Calculated properties

CuGdO2 (space group P63/mmc) (at 4.5 GPa) was studied in rigid-ion Morse (force field) (remark: doubtful: it relaxed to a cell whose proportions differ from the given one's by over 8%), where its mean atomic volume equals 15.1 Å³ per atom.